DFT results

otherwise H-covered Si(110), band of the Si-H stretch of SiH bonded to three Si (3 modes per cell) at the reacting site after the step SiHCl3(g) → SiHCl2* + Cl* (at two bonded surface atoms (bare Si and bare Si)), 1.3 nm² cell; r2SCAN+rVV10 (remark: the product may have lower forms); intensity-weighted centroid of the harmonic frequencies 2180 1/cm; anharmonic wavenumber ν̃_anh (Morse approximation) 2101 1/cm; ω$_{harm}$ (D in place of H) 1567 1/cm